Relaxed structures from a DFT study of an O vacancy near the interface of amorphous Al2O3 on β-Ga2O3(-201)

They can include metastable forms and reference structures, such as a clean host or a free molecule. Learned potentials proposed many of the starting structures, and made any amorphous part.

A periodic cell (Al48Ga60O161, charge +1, net moment 1 μB), relaxed in HSE06:
269
Lattice="10.5862 0 0 0.3246 10.5813 0 0 0 25.3893" pbc="T T T"
Al 0.467 9.933 0.032
Ga 5.968 8.689 0.116
Ga 3.674 6.659 0.22
Ga 7.838 0.15 0.43
Ga 9.877 2.254 0.361
Ga 1.69 4.236 0.438
O 3.377 4.855 0.809
O 5.446 6.947 0.767
O 7.609 9.078 1.019
O 0.992 2.668 1.07
O 6.209 4.014 1.147
O 0.404 5.517 1.067
O 4.764 9.956 1.1
O 9.596 0.47 1.176
O 3.888 1.911 1.232
O 8.394 6.136 1.168
O 6.65 1.436 1.252
O 2.611 7.693 1.288
O 10.49 8.495 1.317
O 1.848 10.427 1.318
O 8.824 3.388 1.42
Ga 6.453 5.892 2.009
Ga 4.34 3.764 2.079
Ga 2.075 1.603 2.231
Ga 1.04 7.191 2.25
Ga 8.69 8.03 2.185
Ga 3.216 9.278 2.161
Ga 5.067 0.796 2.412
Ga 7.27 2.904 2.472
Ga 9.378 4.95 2.483
Ga 10.844 10.111 2.631
O 2.76 3.217 3.15
O 4.936 5.317 3.107
O 7.114 7.369 3.14
O 3.317 0.39 3.296
O 5.507 2.527 3.33
O 9.896 6.717 3.263
O 7.665 4.638 3.36
O 2.076 6.032 3.431
O 4.288 8.189 3.418
O 1.485 8.834 3.413
O 9.252 9.457 3.446
O 0.621 1.083 3.48
O 6.455 10.26 3.507
O 8.322 1.77 3.6
O 10.523 3.931 3.574
Ga 3.787 6.498 3.953
Ga 5.987 8.54 4.009
Ga 10.005 2.268 4.148
Ga 1.66 4.36 4.067
Ga 7.791 0.108 4.155
Ga 9.765 6.875 5.135
Ga 3.204 0.515 5.154
Ga 5.388 2.642 5.19
Ga 7.568 4.761 5.208
Ga 1.391 8.948 5.252
O 4.902 0.957 5.717
O 9.27 5.203 5.731
O 0.858 7.275 5.745
O 7.08 3.078 5.756
O 3.075 9.43 5.752
O 1.506 4.481 5.935
O 3.679 6.599 5.864
O 5.874 8.702 5.897
O 7.695 0.253 5.999
O 2.077 1.704 5.978
O 9.879 2.384 6
O 4.24 3.831 5.954
O 6.423 5.95 5.961
O 8.624 8.044 5.963
O 10.807 10.156 5.999
Ga 4.861 5.378 6.942
Ga 4.108 8.347 6.938
Ga 0.512 1.131 6.984
Ga 8.113 2.024 7.017
Ga 2.69 3.248 6.971
Ga 10.296 4.139 6.986
Ga 1.909 6.228 6.956
Ga 7.061 7.484 6.956
Ga 9.24 9.584 6.986
Ga 6.263 10.48 6.971
O 9.32 0.776 8.012
O 6.551 1.443 8.009
O 0.925 2.9 7.995
O 8.736 3.571 8.017
O 3.112 5.024 7.991
O 0.353 5.658 8.003
O 5.283 7.124 7.979
O 2.531 7.781 7.952
O 7.464 9.227 7.994
O 4.723 9.891 7.975
O 1.545 0.067 8.232
O 3.728 2.194 8.223
O 5.895 4.321 8.228
O 8.085 6.424 8.232
O 10.271 8.524 8.236
Ga 3.248 0.504 8.752
Ga 5.411 2.644 8.79
Ga 7.581 4.758 8.803
Ga 9.783 6.845 8.786
Ga 1.387 8.96 8.765
Ga 0.803 3.037 9.845
Ga 5.182 7.242 9.84
Ga 7.36 9.352 9.848
Ga 9.208 0.901 9.863
Ga 2.994 5.147 9.855
O 0.312 1.359 10.421
O 2.497 3.47 10.415
O 4.679 5.583 10.448
O 6.865 7.682 10.437
O 9.04 9.806 10.434
O 3.144 0.63 10.621
O 4.022 8.427 10.628
O 1.261 9.088 10.633
O 6.214 10.554 10.642
O 8.058 2.092 10.667
O 5.315 2.763 10.665
O 10.235 4.219 10.652
O 7.481 4.875 10.683
O 1.841 6.334 10.671
O 9.673 6.976 10.662
Ga 1.36 0.27 11.616
Ga 3.555 2.404 11.648
Ga 4.649 9.975 11.613
Ga 6.496 1.516 11.657
Ga 8.679 3.644 11.66
Ga 5.709 4.519 11.717
Ga 0.269 5.763 11.67
Ga 7.897 6.616 11.701
Ga 2.463 7.872 11.652
Ga 10.092 8.733 11.662
O 2.012 1.794 12.627
O 10.705 10.291 12.643
O 4.751 1.173 12.726
O 4.133 3.955 12.668
O 6.33 6.062 12.713
O 8.537 8.155 12.673
O 2.872 9.61 12.659
O 6.943 3.283 12.773
O 9.119 5.397 12.778
O 0.674 7.547 12.786
O 7.523 0.452 12.892
O 9.722 2.59 12.868
O 1.301 4.697 12.863
O 5.675 8.916 12.852
O 3.457 6.857 12.961
Ga 0.854 3 13.33
Ga 9.229 0.91 13.377
Ga 2.975 5.156 13.448
Ga 5.16 7.267 13.448
Ga 7.37 9.339 13.379
Al 2.762 9.743 14.42
Al 4.661 1.197 14.516
Al 6.91 3.34 14.564
Al 9.155 5.471 14.58
Al 0.528 7.676 14.589
O 4.421 10.144 14.937
O 1.28 0.266 15.145
O 6.301 1.727 15.06
O 8.574 3.848 15.131
O 10.763 6.005 15.116
O 9.065 1.068 15.232
O 0.822 2.925 15.172
O 5.687 4.492 15.233
O 2.118 8.266 15.162
O 7.269 9.421 15.248
O 2.898 5.067 15.262
O 8 6.621 15.314
O 5.327 7.345 15.309
O 3.553 2.31 15.371
O 9.938 8.784 15.433
Al 6.405 6.036 15.913
Al 1.903 1.708 15.989
Al 7.173 0.492 16.076
Al 9.833 2.801 16.109
Al 4.053 3.908 16.112
Al 5.501 8.997 16.17
Al 10.455 10.41 16.205
Al 1.393 5.212 16.44
Al 8.432 8.147 16.353
O 5.587 0.069 17.024
Al 2.281 8.355 16.964
O 0.101 1.443 17.124
O 10.534 4.202 17.156
O 1.479 6.821 17.347
O 6.761 8.087 17.336
O 3.909 9.03 17.253
O 8.67 10.444 17.286
O 2.65 4.21 17.425
O 6.87 5.316 17.443
O 2.596 1.036 17.543
O 0.996 9.522 17.451
O 5.063 3.555 17.69
O 9.3 7.187 17.692
Al 4.061 0.111 17.91
Al 6.893 3.524 18.11
Al 1.057 0.481 18.297
Al 8.207 5.961 18.378
Al 3.775 4.145 18.744
Al 0.321 7.416 18.714
Al 7.781 0.512 18.901
Al 10.23 4.101 18.888
O 8.468 4.247 18.914
O 6.655 1.936 19.055
Al 6.625 8.263 19.119
O 4.386 0.449 19.64
O 10.678 5.742 19.552
O 2.087 7.915 19.616
O 4.149 5.584 19.667
O 7.489 6.809 19.738
O 4.915 8.354 19.696
O 7.535 9.618 19.737
O 0.46 2.873 19.842
O 9.132 0.688 19.939
O 10.29 8.587 19.924
O 1.155 0.184 19.956
O 3.468 2.938 19.991
Al 3.594 7.199 20.127
Al 5.215 2.078 20.235
Al 1.925 3.065 20.823
Al 1.226 9.11 20.848
Al 4.424 9.726 20.793
Al 10.526 1.27 20.934
O 5.813 3.727 20.905
Al 9.064 9.591 20.911
Al 5.022 5.306 21.328
Al 0.313 5.81 21.308
Al 7.984 6.495 21.42
O 1.656 4.655 21.662
O 9.23 5.226 21.831
O 4.093 6.87 21.797
O 2.921 9.428 21.751
O 5.434 1.476 21.924
O 8.652 8.025 21.942
O 10.608 10.227 21.932
O 1.557 1.824 21.956
O 0.901 7.311 21.995
O 6.399 6.236 22.075
O 5.551 9.323 22.073
O 9.496 2.204 22.249
O 8.151 10.539 22.335
Al 6.163 0.071 22.748
Al 5.609 3.125 22.737
O 4.281 4.385 22.721
Al 5.482 7.651 22.827
Al 8.887 3.727 22.909
Al 9.263 0.645 23.237
Al 2.649 4.755 23.161
O 7.183 3.685 23.47
Al 3.102 9.41 23.551
Al 1.729 1.721 23.684
Al 0.98 7.366 23.73
Al 8.627 8.292 23.693
O 6.915 7.967 23.984
O 3.049 0.532 24.091
O 2.054 3.41 24.142
O 2.205 6.133 24.2
O 9.868 7.038 24.243
O 4.267 8.165 24.177
O 1.527 8.948 24.256
O 0.235 1.024 24.363
O 5.266 2.404 24.379
O 9.738 4.153 24.412
O 9.419 9.726 24.411
O 6.184 10.496 24.492
O 8.26 1.671 24.682
Al 4.484 0.966 25.142
Al 6.806 2.867 25.137
Al 9.586 5.658 25.305

A periodic cell (Al48Ga60O161), relaxed in HSE06:
269
Lattice="10.5862 0 0 0.3246 10.5813 0 0 0 25.3893" pbc="T T T"
Al 0.47 9.935 0.027
Ga 5.972 8.685 0.112
Ga 3.676 6.659 0.216
Ga 7.839 0.146 0.424
Ga 9.878 2.256 0.35
Ga 1.689 4.236 0.435
O 3.376 4.855 0.818
O 5.448 6.944 0.772
O 7.609 9.078 1.024
O 0.989 2.67 1.076
O 0.403 5.516 1.069
O 4.766 9.954 1.104
O 9.599 0.468 1.174
O 3.886 1.909 1.238
O 6.208 4.015 1.158
O 8.396 6.134 1.167
O 6.654 1.433 1.261
O 2.615 7.69 1.292
O 10.491 8.493 1.317
O 1.85 10.426 1.319
O 8.818 3.385 1.418
Ga 6.45 5.889 2.013
Ga 4.339 3.762 2.081
Ga 2.075 1.602 2.23
Ga 1.04 7.189 2.249
Ga 8.69 8.027 2.182
Ga 3.217 9.277 2.162
Ga 5.068 0.794 2.414
Ga 7.27 2.901 2.477
Ga 9.377 4.948 2.481
Ga 10.844 10.109 2.627
O 4.934 5.316 3.115
O 7.114 7.367 3.142
O 2.759 3.215 3.155
O 3.316 0.389 3.298
O 5.504 2.526 3.334
O 9.893 6.716 3.264
O 7.665 4.638 3.362
O 2.074 6.03 3.432
O 4.288 8.187 3.419
O 1.484 8.834 3.413
O 9.252 9.455 3.445
O 0.621 1.081 3.479
O 6.455 10.257 3.509
O 8.324 1.767 3.601
O 10.522 3.929 3.571
Ga 3.784 6.498 3.957
Ga 5.987 8.538 4.013
Ga 10.006 2.266 4.15
Ga 1.658 4.359 4.069
Ga 7.792 0.105 4.157
Ga 9.759 6.88 5.136
Ga 3.197 0.519 5.157
Ga 5.382 2.646 5.194
Ga 7.563 4.766 5.211
Ga 1.384 8.953 5.253
O 4.897 0.958 5.713
O 7.077 3.08 5.75
O 9.268 5.205 5.725
O 0.854 7.277 5.74
O 3.071 9.431 5.748
O 1.501 4.484 5.935
O 3.673 6.602 5.865
O 5.868 8.704 5.897
O 7.689 0.255 5.998
O 2.069 1.709 5.976
O 9.875 2.388 5.999
O 4.232 3.836 5.953
O 6.417 5.956 5.96
O 8.616 8.05 5.959
O 10.799 10.162 5.994
Ga 4.855 5.382 6.949
Ga 4.101 8.351 6.942
Ga 0.505 1.135 6.989
Ga 8.106 2.029 7.017
Ga 2.682 3.252 6.978
Ga 10.29 4.143 6.988
Ga 1.902 6.232 6.959
Ga 7.055 7.489 6.963
Ga 9.234 9.589 6.99
Ga 6.257 10.484 6.974
O 2.523 7.786 7.949
O 9.313 0.782 8.009
O 6.542 1.45 8
O 0.917 2.905 7.996
O 8.727 3.578 8.008
O 3.105 5.028 7.991
O 0.345 5.665 7.998
O 5.275 7.128 7.98
O 7.457 9.232 7.993
O 4.713 9.897 7.971
O 1.543 0.065 8.221
O 3.725 2.192 8.215
O 5.894 4.321 8.219
O 8.085 6.424 8.223
O 10.271 8.524 8.224
Ga 3.24 0.508 8.762
Ga 5.405 2.648 8.796
Ga 7.576 4.763 8.809
Ga 9.778 6.851 8.793
Ga 1.381 8.964 8.774
Ga 5.172 7.251 9.848
Ga 9.195 0.911 9.867
Ga 0.789 3.044 9.856
Ga 2.984 5.153 9.863
Ga 7.348 9.363 9.857
O 0.306 1.359 10.404
O 2.49 3.471 10.402
O 4.674 5.586 10.436
O 6.861 7.686 10.421
O 9.037 9.809 10.414
O 3.123 0.635 10.621
O 8.039 2.109 10.643
O 10.217 4.233 10.64
O 4.008 8.436 10.626
O 1.254 9.092 10.634
O 6.192 10.569 10.622
O 5.299 2.769 10.66
O 7.473 4.889 10.678
O 1.83 6.338 10.671
O 9.669 6.99 10.659
Ga 1.347 0.282 11.628
Ga 4.639 9.986 11.623
Ga 6.482 1.528 11.656
Ga 3.532 2.412 11.658
Ga 8.663 3.654 11.664
Ga 5.7 4.528 11.722
Ga 0.256 5.767 11.681
Ga 7.888 6.633 11.709
Ga 2.451 7.877 11.664
Ga 10.08 8.742 11.668
O 1.981 1.815 12.627
O 10.692 10.3 12.629
O 4.723 1.173 12.712
O 4.117 3.964 12.655
O 6.317 6.077 12.699
O 8.518 8.18 12.659
O 2.863 9.616 12.665
O 7.519 0.45 12.85
O 9.71 2.58 12.84
O 6.931 3.297 12.755
O 9.118 5.425 12.768
O 0.674 7.552 12.787
O 5.675 8.918 12.839
O 1.291 4.687 12.856
O 3.454 6.852 12.956
Ga 9.211 0.91 13.378
Ga 0.82 3.005 13.379
Ga 7.359 9.356 13.412
Ga 2.96 5.155 13.455
Ga 5.153 7.278 13.461
Al 2.768 9.742 14.432
Al 4.646 1.205 14.513
Al 6.899 3.361 14.565
Al 9.148 5.508 14.586
Al 0.544 7.667 14.6
O 4.425 10.15 14.934
O 6.28 1.737 14.995
O 1.275 0.256 15.143
O 8.566 3.885 15.07
O 0.188 6 15.113
O 9.044 1.024 15.223
O 0.743 2.91 15.206
O 5.67 4.522 15.2
O 2.141 8.255 15.163
O 2.882 5.047 15.261
O 8.011 6.679 15.307
O 5.336 7.369 15.308
O 7.258 9.478 15.258
O 3.517 2.31 15.357
O 9.963 8.776 15.413
Al 6.429 6.059 15.903
Al 1.854 1.713 16.002
Al 7.236 0.622 16.114
Al 4.064 3.897 16.107
Al 9.691 2.788 16.199
Al 5.537 9.037 16.169
Al 10.463 10.383 16.198
Al 8.443 8.252 16.41
Al 1.39 5.191 16.453
O 5.605 0.106 17.038
Al 2.311 8.341 16.968
O 0.097 1.401 17.129
O 10.538 4.203 17.177
O 1.493 6.812 17.348
O 6.749 8.092 17.34
O 3.927 9.047 17.258
O 8.7 10.265 17.255
O 2.681 4.219 17.438
O 6.913 5.271 17.384
O 2.592 1.039 17.544
O 1.016 9.49 17.455
O 5.098 3.506 17.65
O 9.297 7.187 17.709
Al 4.073 0.135 17.913
Al 7.031 3.348 17.954
Al 1.064 0.451 18.292
Al 8.191 5.934 18.361
Al 3.844 4.124 18.726
Al 0.317 7.406 18.699
Al 7.799 0.506 18.853
Al 10.231 4.105 18.902
O 8.484 4.256 18.948
O 6.66 1.905 19.121
Al 6.632 8.261 19.115
O 10.712 5.741 19.561
O 2.114 7.906 19.628
O 4.38 0.444 19.654
O 4.191 5.565 19.673
O 7.48 6.797 19.727
O 4.928 8.344 19.709
O 7.553 9.612 19.725
O 9.149 0.667 19.915
O 0.47 2.869 19.851
O 10.31 8.577 19.927
O 1.169 0.175 19.957
O 3.5 2.941 19.994
Al 3.618 7.178 20.121
Al 5.245 2.072 20.258
Al 1.948 3.063 20.81
Al 1.243 9.101 20.84
Al 4.423 9.717 20.791
Al 10.534 1.269 20.915
Al 9.073 9.588 20.884
O 5.821 3.71 20.975
Al 5.039 5.292 21.342
Al 0.33 5.808 21.308
Al 7.992 6.484 21.397
O 1.671 4.649 21.667
O 9.244 5.224 21.84
O 4.102 6.86 21.803
O 2.924 9.426 21.762
O 8.659 8.015 21.927
O 10.614 10.229 21.928
O 5.427 1.464 21.957
O 1.573 1.826 21.952
O 0.911 7.306 22.005
O 6.415 6.233 22.082
O 5.548 9.316 22.081
O 9.498 2.199 22.247
O 8.155 10.522 22.338
Al 6.168 0.06 22.748
Al 5.612 3.123 22.755
O 4.294 4.4 22.763
Al 5.489 7.642 22.821
Al 8.892 3.725 22.905
Al 9.272 0.635 23.221
Al 2.654 4.753 23.165
O 7.194 3.686 23.494
Al 3.109 9.406 23.552
Al 1.737 1.718 23.675
Al 0.982 7.364 23.734
Al 8.632 8.294 23.671
O 6.922 7.968 23.985
O 3.053 0.529 24.099
O 2.057 3.406 24.147
O 2.202 6.128 24.213
O 9.869 7.038 24.244
O 4.273 8.158 24.184
O 1.535 8.944 24.264
O 0.242 1.022 24.361
O 5.273 2.406 24.401
O 9.746 4.144 24.416
O 9.426 9.721 24.409
O 6.192 10.492 24.5
O 8.264 1.665 24.685
Al 4.489 0.965 25.144
Al 6.817 2.868 25.146
Al 9.587 5.656 25.301
